DFT-r2SCAN predicts that Mg2Pd6Au in P42/mnm has a principal EFG component Vzz at the Au site of -12.0 ×10²¹ V/m² and an EFG asymmetry parameter η at the Au site of 0.12.
DFT-r2SCAN gives In4IrY5 in P4/mmm a principal EFG component Vzz at the Ir site of 6.98 ×10²¹ V/m², an EFG asymmetry parameter η at the Ir site of 0.00, an Ir NQCC (absolute value) of 138 MHz and a position of the highest-frequency peak in the iridium NQR spectrum of 68.8 MHz.
DFT-r2SCAN predicts that MoRh5Pt2 in Pbam has a principal EFG component Vzz at the Pt site of -1.87 ×10²¹ V/m² and an EFG asymmetry parameter η at the Pt site of 0.57.
DFT-r2SCAN predicts that Tm5Ir3 in P63/mcm has a principal EFG component Vzz at the Ir site of -10.7 ×10²¹ V/m², an EFG asymmetry parameter η at the Ir site of 0.78, an Ir NQCC (absolute value) of 212 MHz and a position of the highest-frequency peak in the iridium NQR spectrum of 116 MHz.
DFT-r2SCAN predicts that GaInIrO6 in P-31c has a principal EFG component Vzz at the Ir site of 4.60 ×10²¹ V/m², an EFG asymmetry parameter η at the Ir site of 0.12, an Ir NQCC (absolute value) of 90.9 MHz and a position of the highest-frequency peak in the iridium NQR spectrum of 45.5 MHz.
DFT-r2SCAN gives IrPdRe6 in P-6m2 a principal EFG component Vzz at the Ir site of -6.19 ×10²¹ V/m², an EFG asymmetry parameter η at the Ir site of 0.00, an Ir NQCC (absolute value) of 122 MHz and a position of the highest-frequency peak in the iridium NQR spectrum of 61.1 MHz.
DFT-r2SCAN predicts that Al9BaPt in P63/mmc has a principal EFG component Vzz at the Pt site of -3.31 ×10²¹ V/m² and an EFG asymmetry parameter η at the Pt site of 0.00.
DFT-r2SCAN predicts that Ga2IrZr6 in P-62m has a principal EFG component Vzz at the Ir site of 46.6 ×10²¹ V/m², an EFG asymmetry parameter η at the Ir site of 0.00, an Ir NQCC (absolute value) of 919 MHz and a position of the highest-frequency peak in the iridium NQR spectrum of 459 MHz.
DFT-r2SCAN predicts that Ga4IrPd3Y2 in P-4m2 has a principal EFG component Vzz at the Ir site of 3.55 ×10²¹ V/m², an EFG asymmetry parameter η at the Ir site of 0.00, an Ir NQCC (absolute value) of 70.0 MHz and a position of the highest-frequency peak in the iridium NQR spectrum of 35.0 MHz.
DFT-r2SCAN predicts that AuZn2Zr2 in P4/mbm has a principal EFG component Vzz at the Au site of 16.0 ×10²¹ V/m² and an EFG asymmetry parameter η at the Au site of 0.00.
DFT-r2SCAN predicts that IrPd5Ti2 in Pbam has a principal EFG component Vzz at the Ir site of -11.4 ×10²¹ V/m² and an EFG asymmetry parameter η at the Ir site of 0.24.
DFT-r2SCAN gives AuRh2V2 in P4/mbm a principal EFG component Vzz at the Au site of 7.19 ×10²¹ V/m², an EFG asymmetry parameter η at the Au site of 0.00, an Au NQCC (absolute value) of 95.1 MHz and a position of the highest-frequency peak in the gold NQR spectrum of 47.6 MHz.
r²SCAN+U predicts that IrMg2MnO6 in R3 has a principal EFG component Vzz at the Mn site of 0.22 ×10²¹ V/m², a Mn NQCC (absolute value) of 1.72 MHz, a position of the highest-frequency peak in the manganese NQR spectrum of 0.517 MHz, a principal EFG component Vzz at the Ir site of 10.6 ×10²¹ V/m² and an EFG asymmetry parameter η at the Ir site of 0.00.
DFT-r2SCAN predicts that CsF6HgK2 in P21/c has a principal EFG component Vzz at the Hg site of -18.6 ×10²¹ V/m², an EFG asymmetry parameter η at the Hg site of 0.26, a Hg NQCC (absolute value) of 174 MHz and a position of the highest-frequency peak in the mercury NQR spectrum of 88.1 MHz.
DFT-r2SCAN gives Ir3La8 in R-3 a principal EFG component Vzz at the Ir site of -20.7 ×10²¹ V/m², an EFG asymmetry parameter η at the Ir site of 0.38, an Ir NQCC (absolute value) of 409 MHz and a position of the highest-frequency peak in the iridium NQR spectrum of 209 MHz.
DFT-r2SCAN gives IrPTi in Pnma a principal EFG component Vzz at the Ir site of 3.98 ×10²¹ V/m² and an EFG asymmetry parameter η at the Ir site of 0.92.
DFT-r2SCAN predicts that In6IrMg12 in R-3 has a principal EFG component Vzz at the Ir site of -6.80 ×10²¹ V/m², an EFG asymmetry parameter η at the Ir site of 0.00, an Ir NQCC (absolute value) of 134 MHz and a position of the highest-frequency peak in the iridium NQR spectrum of 67.0 MHz.
DFT-r2SCAN gives NiPtGa in P63/mmc a principal EFG component Vzz at the Pt site of -14.7 ×10²¹ V/m² and an EFG asymmetry parameter η at the Pt site of 0.00.
DFT-r2SCAN predicts that Y2IrPdSi4 in Amm2 has a principal EFG component Vzz at the Ir site of -3.39 ×10²¹ V/m², an EFG asymmetry parameter η at the Ir site of 0.32, an Ir NQCC (absolute value) of 67.0 MHz and a position of the highest-frequency peak in the iridium NQR spectrum of 34.0 MHz.
DFT-r2SCAN predicts that SrAuIn in Pnma has a principal EFG component Vzz at the Au site of 23.6 ×10²¹ V/m² and an EFG asymmetry parameter η at the Au site of 0.04.
DFT-r2SCAN predicts that Co5Ni4Pt in P1 has a principal EFG component Vzz at the Pt site of -1.07 ×10²¹ V/m² and an EFG asymmetry parameter η at the Pt site of 0.33.
DFT-r2SCAN predicts that Ba2Sr3Zn4 in P21/c has a principal EFG component Vzz at the Ba site of -7.30 ×10²¹ V/m², an EFG asymmetry parameter η at the Ba site of 0.61, a Ba NQCC (absolute value) of 41.6 MHz and a position of the highest-frequency peak in the barium NQR spectrum of 22.1 MHz.
DFT-r2SCAN gives Ca2Ir2Si in C2/c a principal EFG component Vzz at the Ir site of -35.9 ×10²¹ V/m² and an EFG asymmetry parameter η at the Ir site of 0.51.
DFT-r2SCAN gives Ir2PdZr3 in Cmmm a principal EFG component Vzz at the Ir site of -4.72 ×10²¹ V/m², an EFG asymmetry parameter η at the Ir site of 0.14, an Ir NQCC (absolute value) of 93.1 MHz and a position of the highest-frequency peak in the iridium NQR spectrum of 46.7 MHz.